Simulation summary

formula & space group & case & theory & result \\
\hline
Ta$_6$WMo$_5$ & Immm & scandium on the tantalum site (ScTa) (next to 7 Mo and 1 W), 16.7% Sc & r2SCAN+SOC & electronic DOS in a window of about ±0.4 eV centered on the Fermi energy 0.945 states/eV per atom \\
Cs$_2$Ag$_2$TiS$_4$ & P4$_2$/mcm & niobium on the titanium site (NbTi), 1 in 4 & DFT-r2SCAN & M$_{tot}$ per cell 1 μB; largest atomic spin magnetic moment 0.574 μB \\